Formula & Symmetry & System & Method & Remark & Result \\
\hline
monoclinic La3Y2LuSb3Bi3 & Cm, No. 8 & - & r2SCAN+rVV10 & - & density of states within about 0.4 eV of the Fermi level 0.130 states/eV per atom \\
platinum digermanide (PtGe$_{2}$) & Pnnm, #58 & - & WC & - & density of states within about 0.4 eV of the Fermi level 0.384 states/eV per atom \\
CaY$_{3}$Au$_{4}$Li$_{4}$ & Cm, #8 & - & DFT (PBEsol) & - & density of states within about 0.4 eV of the Fermi level 0.667 states/eV per atom; highest zone-centre vibration of the computed cell 414.1 cm⁻¹; energy of mixing from CaAuLi and YAuLi in the Imm2 structure -1.468 meV/atom \\
ZrPd$_{2}$Au & Fmmm, #69 & - & rev-vdW-DF2 & - & density of states within about 0.4 eV of the Fermi level 0.344 states/eV per atom \\
Sc$_{3}$Pt$_{2}$Ga & Immm, #71 & - & AM05 & - & density of states within about 0.4 eV of the Fermi level 0.580 states/eV per atom \\
TaMnCrS$_{6}$ & Cm, #8 & - & rVV10 & - & density of states within about 0.4 eV of the Fermi level 0.295 states/eV per atom; spin polarisation near the Fermi level 27.42 %; highest zone-centre vibration of the computed cell 376.4 cm⁻¹; largest spin moment on one atom 2.901 μB \\
Pd$_{3}$Nb$_{2}$O$_{8}$ & P$\bar{1}$, #2 & on the lattice of Cu3Nb2O8 & BEEF-vdW & - & density of states within about 0.4 eV of the Fermi level 0.281 states/eV per atom \\
FePtNi$_{2}$N & P4/mmm, #123 & - & rev-vdW-DF2+SOC & not the ground state & density of states within about 0.4 eV of the Fermi level 1.050 states/eV per atom; largest spin moment on one atom 2.525 μB; largest orbital moment on one atom, in size 0.090 μB \\